Q: What does PBE give for SnGe (Fmmm)?
A: The density of states N(E) averaged over approximately EF ± 0.4 eV is 0.417 states/eV per atom.

Q: What does PBEsol give for Hf₄Al₂CN (P3̄m1)?
A: The density of states N(E) averaged over approximately EF ± 0.4 eV is 0.332 states/eV per atom.

Q: What does PBEsol give for a neutral Si vacancy defect in MoSiC₂ (P6₃mc) (32 atoms per supercell)?
A: The density of states N(E) averaged over approximately EF ± 0.4 eV is 0.403 states/eV per atom.

Q: What does PBEsol give for a neutral Al interstitial in MgCuAl2 (Cmcm) (32-atom cell)?
A: The density of states N(E) averaged over approximately EF ± 0.4 eV is 0.267 states/eV per atom.

Q: What does LAK give for a neutral Pd vacancy in Ti2IrPdSi4 (Pm) (32-atom cell)?
A: The density of states N(E) averaged over approximately EF ± 0.4 eV is 0.427 states/eV per atom.

Task: estimate the PBE result for Bi substituting for Sn (site 5 of 6) in Sn6Ge3Si5 (P1) (1 in 12) (remark: doubtful).
Answer: density of states N(E) averaged over approximately EF ± 0.4 eV 0.165 states/eV per atom

Q: What does PBE give for Sn₃Ge₃Si₄ (R3m)?
A: The density of states N(E) averaged over approximately EF ± 0.4 eV is 0.068 states/eV per atom.

Task: estimate the LAK result for a neutral Nb vacancy defect in TiNbO₄ (Cmmm) (24 atoms per supercell) (remark: doubtful).
Answer: density of states N(E) averaged over approximately EF ± 0.4 eV 0.215 states/eV per atom

Q: What does PBEsol give for tungsten diphosphide (WP₂) (C2/m)?
A: The density of states N(E) averaged over approximately EF ± 0.4 eV is 0.302 states/eV per atom.

Task: estimate the WC result for N substituting for C (site 1 of 2) in Hf2TiC3 (Immm) (16.7% N).
Answer: density of states N(E) averaged over approximately EF ± 0.4 eV 0.181 states/eV per atom

Task: estimate the PBE result for Co-site Pd in CoCuGe₂ (Pmn2₁) (doped with 12.5% palladium).
Answer: density of states N(E) averaged over approximately EF ± 0.4 eV 0.423 states/eV per atom

Q: What does PBE give for a neutral Pd antisite on the Se site in palladium diselenide (PdSe₂) (Pa3̄) (24 atoms per supercell)?
A: The density of states N(E) averaged over approximately EF ± 0.4 eV is 0.599 states/eV per atom.

Task: estimate the PBE result for GaAlNAs (R3m).
Answer: density of states N(E) averaged over approximately EF ± 0.4 eV 0.150 states/eV per atom

Task: estimate the r2SCAN result for a neutral Ti vacancy defect (site 1 of 3) in Ti₃NbCN₃ (R3m) (32 atoms per supercell).
Answer: density of states N(E) averaged over approximately EF ± 0.4 eV 0.352 states/eV per atom

Q: What does rev-vdW-DF2 give for a neutral Nb vacancy defect in ScNbC₂ (R3̄m) (in-plane biaxial strain of -0.5%, (0001) orientation (pseudocubic {111}), 28-atom simulation cell)?
A: The density of states N(E) averaged over approximately EF ± 0.4 eV is 0.358 states/eV per atom.

Task: estimate the PBE result for Ti-site Mo in Ti₂CGe MAX phase (1/16 substitution) (remark: doubtful: the average over energy may be far from the value at the Fermi level itself, and can even change the other way).
Answer: density of states N(E) averaged over approximately EF ± 0.4 eV 0.441 states/eV per atom

Q: What does r2SCAN give for Ge-site Bi in Si₄Ge₃C (P4̄3m) (1/24 substitution)?
A: The density of states N(E) averaged over approximately EF ± 0.4 eV is 0.081 states/eV per atom.

Task: estimate the r2SCAN result for MnCoB4 (Pmm2).
Answer: density of states N(E) averaged over approximately EF ± 0.4 eV 0.274 states/eV per atom

Task: estimate the optB88-vdW result for N substituting for C in Si3C2Ge (I-4m2) (1 in 10).
Answer: density of states N(E) averaged over approximately EF ± 0.4 eV 0.206 states/eV per atom

Task: estimate the PBEsol+D3(BJ) result for Al-site Cd (next to 12 Al) in CuAl₃ (P4/mmm) (1/24 substitution).
Answer: density of states N(E) averaged over approximately EF ± 0.4 eV 0.349 states/eV per atom

Q: What does PBEsol give for P-site As (6-fold site) in TiCrP (P6̄2m) (doped with 16.7% arsenic)?
A: The density of states N(E) averaged over approximately EF ± 0.4 eV is 0.617 states/eV per atom.

Task: estimate the PBE result for a neutral Ta vacancy in TaNbC2 (P4/mmm) (32-atom cell).
Answer: density of states N(E) averaged over approximately EF ± 0.4 eV 0.320 states/eV per atom

Task: estimate the PBEsol result for TlAg (Pm3̄m) (remark: doubtful).
Answer: density of states N(E) averaged over approximately EF ± 0.4 eV 0.344 states/eV per atom and ΔE_mix vs. Im3̄m Tl and Im3̄m Ag 125.1 meV atom⁻¹

Task: estimate the PBE result for a neutral Pt vacancy in PtPd2 (P-3m1) (24-atom cell) (remark: doubtful).
Answer: density of states N(E) averaged over approximately EF ± 0.4 eV 1.550 states/eV per atom

Task: estimate the PBEsol result for Ti₃Cu₂Al₂ (I4mm).
Answer: density of states N(E) averaged over approximately EF ± 0.4 eV 0.691 states/eV per atom

Q: What does LDA give for SnSiGe₂ (R3m)?
A: The density of states N(E) averaged over approximately EF ± 0.4 eV is 0.098 states/eV per atom.

Task: estimate the PBE+rVV10L result for a neutral S vacancy defect (4-fold site) in Li₆SiWS₈ (P4̄2m) (32 atoms per supercell) (remark: doubtful: the average over energy may be far from the value at the Fermi level itself, and can even change the other way).
Answer: density of states N(E) averaged over approximately EF ± 0.4 eV 0.292 states/eV per atom

Q: What does LDA give for Fe-site Mo in Fe₂Ni (P3̄m1) (1/18 substitution) (remark: doubtful)?
A: The density of states N(E) averaged over approximately EF ± 0.4 eV is 1.298 states/eV per atom, the spin polarisation in the vicinity of the Fermi level is -47.16 %, the total spin magnetic moment of the cell is 46.11 μ_B and the largest local magnetic moment (spin contribution) is 2.548 μ_B.

Q: What does PBE give for Cl substituting for O (next to 1 Nb and 1 Ti) in Ba2TiNbO6 (P4/mmm) (16.7% Cl)?
A: The density of states N(E) averaged over approximately EF ± 0.4 eV is 0.340 states/eV per atom.

Task: estimate the WC result for Mo-site W in MoNi (P4/mmm) (+1.6% equibiaxial strain parallel to (001), W doping level 25%).
Answer: density of states N(E) averaged over approximately EF ± 0.4 eV 0.995 states/eV per atom

Task: estimate the LDA result for Be₃FeCoZn₃ (P4̄m2).
Answer: density of states N(E) averaged over approximately EF ± 0.4 eV 0.563 states/eV per atom, spin polarisation in the vicinity of the Fermi level -14.17 % and largest local magnetic moment (spin contribution) 1.478 μ_B

Q: What does r2SCAN give for a neutral Ga-on-P antisite in Ga2Al2N2AsP (P2) (32-atom cell)?
A: The density of states N(E) averaged over approximately EF ± 0.4 eV is 0.148 states/eV per atom.